Compound; Symmetry; Case; Method; Result
ordered MgS0.5Te0.5; #156; uniaxial [0001] strain of -2%; PET-OMat-S (machine-learned potential); "strain energy per atom 1.725 meV per atom; uniaxial stress (tension positive) -0.958 GPa"
ordered AlP0.8As0.2; #119; -3.6% [100] uniaxial strain, lateral dimensions fixed; MS-B86bl; "strain energy per atom 14.40 meV per atom; uniaxial stress (tension positive) -6.117 GPa"
tetrataenite (NiFe); -; +1.5% equibiaxial strain in (110), other strain components zero; SevenNet-l3i5 (machine-learned potential); "strain energy per atom 7.379 meV per atom; average in-plane normal stress (+ tensile, − compressive) 6.862 GPa"
AlN; Fm-3m; -1.2% biaxial strain in the (001) plane; AM05; "strain energy per atom 4.021 meV per atom; average in-plane normal stress (+ tensile, − compressive) -6.516 GPa"